Computed values

## MeCHO adsorbed on Ru(0001), with a quarter layer of O in hcp hollows (2×2), coverage 0.99 per nm², intact
r2SCAN+rVV10 results
net Bader charge on the adsorbate: 0.02 e
work function change on adsorption: -1.27 eV

## Σ51 (551)[1-10] symmetric tilt grain boundary in rock-salt ZrN
r2SCAN meta-GGA results
remark: not checked against measurements
work of separation: 3.41 J/m²

## N₂H₄ adsorbed on F-terminated Si(100)-(2×1) with one F per dimer atom, coverage 0.85 per nm², intact
ωB97M-V//r2SCAN+rVV10 results
remark: not checked against measurements
adsorption energy (negative if bound): -0.78 eV

## bare TiN(100), reaction SiH(NMe2)3 → SiH(NMe2)2* + NMe2* (dissociative adsorption), 1.16 nm² cell
r2SCAN+rVV10 results
remark: this method missed its lab check on barriers; its electronic state is in doubt
activation barrier (from the adsorbed state): 0.21 eV
transition-state energy (relative to the separated reactants): -1.18 eV
reverse barrier: 0.07 eV
overall barrier (largest rise from any state to a later one): 0.21 eV

## polar orthorhombic (Pca21) HfO2 with Pb on 6.25% of the cation sites and compensating vacancies on 3.12% of the O sites, stress-free, one quasi-random Hf30Pb2O62 cell, uniform polarization reversal with the polar and spacer layers swapping roles
r2SCAN+rVV10 results
volume per cation site (at the transition state): 33.77 Å³
calculated band gap (at the transition state): 3.61 eV

## bare monoclinic HfO2(-111), reaction Hf* + GeCl4(g) → [1 Ge in Hf's place]* + HfCl4(g) at a top Hf atom (originally bonded to 6 O), 1.31 nm² cell
HSE06-D3(BJ)//r2SCAN+rVV10 results
remark: not checked against measurements
reaction energy of the conversion: 2.58 eV

## amorphous Ga-Zn mixed oxide with a molar Ga-to-Zn ratio of 1:2, O atom (neighbours Zn at 1.87 Å (which has 3 O), Zn at 1.88 Å (4 O), Zn at 1.98 Å (4 O); 2.46 Å from the defect) at interstitial H (charge 0; as a hydroxyl; nearest metals Ga at 2.4 Å, Zn at 2.5 Å, Ga at 2.6 Å, Zn at 2.7 Å and Zn at 2.8 Å)
r2SCAN meta-GGA results
remark: a learned potential made the glass; this form is never the stable one in HSE06
net s spin on the atom (in its PAW sphere): 0.008 electrons
net p spin on the atom (in its PAW sphere): 0.059 electrons

## clean (0001) surface of cobalt, reaction Ru(EtCp)2 → C14H17Ru* + H* (by C-H scission; Ru(EtCp)2 = bis(ethylcyclopentadienyl)ruthenium) at a full inhibitor layer of aniline (bound by aniline → C6H6N* + ½ H2; 2.0 per nm²), less one molecule per cell,, 1.47 nm² cell, gas at 10 Pa
transition-state theory on r2SCAN+rVV10 results
remark: not checked against measurements; an unconfirmed saddle; assumes that the H is carried off; with estimated vibrations
log10 of the net rate per site in s⁻¹, ignoring competing reactions (150 °C): 4.2
log10 of the net rate per site in s⁻¹, ignoring competing reactions (250 °C): 4.1
log10 of the net rate per site in s⁻¹, ignoring competing reactions (350 °C): 4.0

## junction of (110)-oriented bcc Mo with (111)-oriented fcc Ir, listed from the bottom up, matched at 14:15 surface cells, strained by up to 1.1%, each crystal's close-packed rows turned from the last one's by 11°
r2SCAN + Landauer transport results
remark: this method missed its lab check; an idealized interface
specific resistance: 0.972 fΩ m²
mean electron reflection probability (incident from the lower Mo): 48.5 %
mean electron reflection probability (incident from the upper Ir): 68.2 %
Landauer conductance per area: 0.6005 ×10¹⁵ S/m²

## Sn-doped In₂O₃ (Ia-3, 9.5×10²⁰ cm⁻³, 3.12% of In sites substituted), periodic array of neutral dopants, site beside 6 O, at the undoped r2SCAN lattice, site symmetry -3, no spin-orbit coupling
TASK on r2SCAN geometries results
remark: the same calculation in HSE06 missed its lab check; another form is close in energy, and other methods may prefer it
Fermi level above the valence band edge: 3.684 eV
rise of the absorption edge: 1.030 eV
optical effective mass of the electrons: 0.398 m_e
unscreened plasma energy: 1.82 eV

## In + Hg system (two neutral atoms in free space), lowest electronic state found
scalar-relativistic r2SCAN results
highest occupied orbital energy (0.9 Å apart): -6.19 eV
highest occupied orbital energy (1 Å apart): -6.41 eV
highest occupied orbital energy (1.1 Å apart): -5.55 eV
highest occupied orbital energy (1.2 Å apart): -4.54 eV
highest occupied orbital energy (1.3 Å apart): -5.37 eV
highest occupied orbital energy (1.4 Å apart): -4.97 eV

## germanium (Ge) (space group Fd-3m), in biaxial tension in (110), equal strains in the plane, free along its normal
r2SCAN meta-GGA results
strain energy (at 12% biaxial strain): 260.1 meV/atom
strain energy (at 14% biaxial strain): 334.6 meV/atom
strain energy (at 16% biaxial strain): 412.0 meV/atom
strain energy (at 18% biaxial strain): 489.9 meV/atom